Calculated properties

Crystal & Symmetry & System & Functional & Remark & Result \\
\hline
TaAu$_7$ & Im$\bar{3}$m, cubic & - & DFT-r2SCAN & - & ΔE$_f$ 0.2 eV/atom \\
AgCu & P4/mmm & - & EAM (force field) & - & bulk modulus B$_0$ 138 GPa \\
beta-cobalt & - & spin polarization neglected & WC & doubtful: it includes the strain energy of another functional's geometry & total energy with respect to the ferromagnetically initialised solution 123.5 meV per Co atom \\
MnCo$_3$ & Pm$\bar{3}$m, cubic & at the lattice parameters of TiCo$_3$ & MACE-MPA-0 (machine-learned potential) & - & lowest zone-centre optic mode frequency (negative when imaginary) 140.7 cm⁻¹ \\
Ni$_3$Au$_3$Sn$_2$ & R$\bar{3}$m, rhombohedral & +0.75% equibiaxial strain in (11$\bar{2}$0) & PET-OMat-S (machine-learned potential) & - & cell volume per atom 17 Å3/atom \\
alpha-quartz germanium dioxide & P3$_1$21, trigonal & - & DFT-r2SCAN & doubtful: it includes the strain energy of another functional's geometry & energy relative to the P41212 phase -13.88 meV per atom \\
Mg$_4$TeSe$_3$ & R3m, rhombohedral & - & revTPSS & - & cell volume per atom 28 Å3/atom \\
Pt$_2$NBr & P$\bar{4}$m2, tetragonal & - & MACE-MPA-0 (machine-learned potential) & doubtful: it relaxed to a cell whose proportions differ from the given one's by over 8% & ΔE$_f$ 0.4 eV/atom \\
FeNbS4 & Pm & - & DFT (LDA) & - & DOS near E$_F$ (about ±0.4 eV) 0.486 states/eV per atom \\
HfPtS$_4$ & P2/m, monoclinic & - & DFT (LDA) & - & electron effective mass 0.42 m_e \\
WCoGe & P$\bar{6}$2m, hexagonal & -3% equibiaxial strain in (10$\bar{1}$0) & DFT-PBEsol & - & net magnetization 0.0 Bohr magnetons per atom \\
Al$_6$PAs$_5$ & Pm, monoclinic & - & DFT-PBEsol & - & directional harmonic mean hole mass ⟨1/m$_h$*⟩⁻¹ 0.249 m_e; G$_H$ 40.46 GPa; Young's modulus (Voigt–Reuss–Hill average) 102.8 GPa; Poisson's ratio (Voigt–Reuss–Hill average) 0.271; empirical Vickers hardness estimate 6.109 GPa \\